Calculated properties

When the equilibrium [Ag(SO₄)(H₂O)₃]⁻ + SO₄²⁻ ⇌ [Ag(SO₄)₂]³⁻ + 3 H₂O in aqueous solution (ligand, in any protonation state: sulfate) is calculated with ωB97M-V/SMD//B3LYP-D4 with no outer waters (remark: this method missed its lab check; the method's mean absolute error on like measurements is 9.3 log units; a structure keeps a stray imaginary mode), the log10 of the association constant at 25 °C is 2.3 and the standard Gibbs free energy of reaction at 25 °C is -13.0 kJ mol⁻¹.
When the aqueous equilibrium [Mn(H2O)6]³⁺ + C5H7O2⁻ ⇌ [Mn(C5H7O2)(H2O)4]²⁺ + 2 H2O (ligand, in any protonation state: acetylacetonate) is calculated with PBE0-D3(BJ)/SMD//B3LYP-D4 with no outer waters (remark: the same calculation in ωB97M-V/SMD missed its lab check; the method's mean absolute error on like measurements is 10.0 log units), the log10 of the association constant at 25 °C is 34.1.
When the displacement of one H₂O from [Cu(H₂O)₆]²⁺(aq) by C₈H₄O₄²⁻(aq) to form [Cu(C₈H₄O₄)(H₂O)₅](aq) (ligand, in any protonation state: phthalate) is calculated with r2SCAN-D4/SMD//B3LYP-D4 with no outer waters (remark: the same calculation in ωB97M-V/SMD missed its lab check; the method's mean absolute error on like measurements is 10.1 log units), the log10 of the association constant at 25 °C is 16.0.
When the aqueous equilibrium [Ce(H2O)8]³⁺ + C2H6O2 ⇌ [Ce(C2H6O2)(H2O)6]³⁺ + 2 H2O (ligand, in any protonation state: ethylene glycol) is calculated with PBE0-D3(BJ)/SMD//B3LYP-D4 with no outer waters (remark: the same calculation in ωB97M-V/SMD missed its lab check; the method's mean absolute error on like measurements is 10.0 log units), the log10 of the association constant at 25 °C is -0.1.
When the aqueous equilibrium [Ce(H2O)9]⁴⁺ + C10H12N2O8⁴⁻ ⇌ [Ce(C10H12N2O8)(H2O)2] + 7 H2O (ligand, in any protonation state: ethylenediaminetetraacetate) is calculated with PBE0-D3(BJ)/SMD//B3LYP-D4 with no outer waters (remark: the same calculation in ωB97M-V/SMD missed its lab check; the method's mean absolute error on like measurements is 10.0 log units), the log10 of the association constant at 25 °C is 76.7.
When the aqueous equilibrium [Cr(CH3N5)(OH)(H2O)4]²⁺ + CH2N5⁻ ⇌ [Cr(CH3N5)2(OH)2(H2O)2]⁺ + H2O (ligand, in any protonation state: 5-aminotetrazolate) is calculated with PBE0-D3(BJ)/SMD//B3LYP-D4 with 12 explicit outer waters (remark: the same calculation in ωB97M-V/SMD missed its lab check; the method's mean absolute error on like measurements is 3.3 log units), the log10 of the association constant at 25 °C is 4.6.
We ran ωB97M-V/SMD//B3LYP-D4 with 12 explicit outer waters on the aqueous equilibrium [Cu(H2O)6]²⁺ + C5H8NO2⁻ ⇌ [Cu(C5H8NO2)(H2O)3]⁺ + 3 H2O (ligand, in any protonation state: L-prolinate) (remark: this method missed its lab check; the method's mean absolute error on like measurements is 2.5 log units) and found that its log10 of the association constant at 25 °C is 13.8 and its standard Gibbs free energy of reaction at 25 °C is -78.7 kJ mol⁻¹.
When the aqueous equilibrium [Bi(NO3)(H2O)7]²⁺ + NO3⁻ ⇌ [Bi(NO3)2(H2O)4]⁺ + 3 H2O (ligand, in any protonation state: nitrate) is calculated with ωB97M-V/C-PCM//B3LYP-D4 with no outer waters (remark: the same calculation in ωB97M-V/SMD missed its lab check), the log10 of the association constant at 25 °C is 5.5.
When NH₃ binding to [Sn(H₂O)₅]²⁺ in water (giving [Sn(NH₃)(H₂O)₄]²⁺ + H₂O) is calculated with r2SCAN-D4/SMD//B3LYP-D4 with no outer waters (remark: the same calculation in ωB97M-V/SMD missed its lab check; the method's mean absolute error on like measurements is 10.1 log units), the log10 of the association constant at 25 °C is 6.1.
When the ligand substitution [Ce(H₂O)₈]³⁺ + C₂H₄NO₂⁻ → [Ce(C₂H₄NO₂)(H₂O)₆]²⁺ + 2 H₂O in water (ligand, in any protonation state: acetohydroxamate) is calculated with r2SCAN-D4/SMD//B3LYP-D4 with 12 explicit outer waters (remark: the same calculation in ωB97M-V/SMD missed its lab check; the method's mean absolute error on like measurements is 2.9 log units; Ce's f orbital was held fixed, which can move it by several kJ/mol), the log10 of the association constant at 25 °C is 7.3.
When the formation of [MgBr(H₂O)₅]⁺ from [Mg(H₂O)₆]²⁺ and Br⁻ in water with loss of H₂O is calculated with r2SCAN-D4/SMD//B3LYP-D4 with 12 explicit outer waters (remark: the same calculation in ωB97M-V/SMD missed its lab check; the method's mean absolute error on like measurements is 2.9 log units), the log10 of the association constant at 25 °C is -3.5.
When the aqueous equilibrium [Ru(SO4)(H2O)5] + SO4²⁻ ⇌ [Ru(SO4)2(H2O)4]²⁻ + H2O (ligand, in any protonation state: sulfate) is calculated with PBE0-D3(BJ)/SMD//B3LYP-D4 with no outer waters (remark: the same calculation in ωB97M-V/SMD missed its lab check; the method's mean absolute error on like measurements is 10.0 log units; a structure keeps a stray imaginary mode), the log10 of the association constant at 25 °C is 8.5.